DFT results

wurtzite Al0.75Sc0.25N with Zn on 4.17% of the cation sites and Hf on 4.17% of the cation sites, stress-free, one quasi-random Al32Sc12Hf2Zn2N48 cell, lowest unconstrained path found for polarization reversal in 48 formula units / DFT (PBEsol) (remark: not checked against measurements) / polarisation switching barrier: 64.7 meV per formula unit
HfO2:In (Pca2₁, 6.25% cation-site substitution, 1.56% of O sites vacant for charge balance), Hf30In2O63 SQS (one configuration), (001) film strained biaxially by -2%, collective polarization reversal, o-t-o path / r2SCAN+rVV10 (remark: this method missed its lab check; real films switch at far lower fields) / Ec (intrinsic, max. path slope, forward): 15.9 MV/cm / intrinsic coercive field for backward switching, from the steepest slope of the energy path: 17.5 MV/cm
amorphous indium hafnium oxide (In:Hf = 5:1 in atomic ratio) with interstitial hydrogen, 155-atom supercell, sample 3 / r2SCAN meta-GGA (remark: a learned potential made the glass; not checked against measurements) / average energy across every O site relative to the most stable form found, +1 charge state: 0.72 eV / standard deviation of the energy over all O sites, charge +1: 0.33 eV
adsorbate-free Mo (110) facet, intact adsorbed C2H2, coverage = 0.89/nm2 / r2SCAN on r2SCAN+rVV10 geometries / Φ_(surface+adsorbate): 4.36 eV
β-Si3N4, Ti_Si–C_Si pair, charge +1, spin 1/2, about C1 symmetry, nucleus: N with 2 Si at 1.72 Å and 1 Ti at 1.88 Å, 2.77 Å from the atom with the most spin / HSE06 hybrid DFT / isotropic part of the nitrogen-14 hyperfine tensor: 7.30 MHz / axial part b of the ¹⁴N hyperfine interaction (A∥ = a_iso + 2b): 4.31 MHz / ¹⁴N NQCC: 0.81 MHz / EFG asymmetry (Vxx − Vyy)/Vzz: 0.37 / net spin within the atom's Voronoi cell: 0.076 electrons / s-orbital spin population in the atom's PAW sphere: 0.003 electrons
Al2SbAs in P-4m2, Rh on Al's site, an ordered alloy / r2SCAN+rVV10 (remark: the spin is unsure) / no. of unpaired electrons for defect charge +2: 0.0 / no. of unpaired electrons for defect charge +1: 1 / no. of unpaired electrons for defect charge 0: 0.0 / no. of unpaired electrons for defect charge -1: 1 / Rh local moment for q = +1 (PAW sphere): 0.31 Bohr magnetons / Rh local moment for q = -1 (PAW sphere): 0.52 Bohr magnetons
aqueous cleavage of the Ge-Ge bond of Ge(OGeH3)(GeH3)2-GeH3 (a cluster model of germanium under its native oxide) by water, microsolvated by 3 additional waters, in pure water, associative channel / ωB97M-V/C-PCM//B3LYP-D4 (remark: this method missed its lab check) / G_rel of the reactant complex (RC) at 25 °C, with the infinitely separated reactants set to zero: 27.0 kJ/mol / Gibbs free energy at 25 °C of adduct intermediate Int1 referenced to the infinitely separated reactants: 142.3 kJ/mol / ΔG‡ of TS2 (Ge–Ge scission, 25 °C) measured from the separated reactants: 152.8 kJ/mol / ΔG of the second intermediate vs. separated reactants (bond broken, new group bound to the center, 25 °C): 150.7 kJ/mol / Gibbs energy ΔG of the post-reactive complex relative to the reactants at infinite separation (25 °C): 23.5 kJ/mol
AlH3Cl* → AlH3* + Cl* step on the (101) face of Al/Cu-terminated θ-CuAl2 / optB88-vdW//rev-vdW-DF2 (remark: the same calculation in rev-vdW-DF2 missed its lab check) / intrinsic activation energy of the surface step, from the adsorbed reactant: 0.14 eV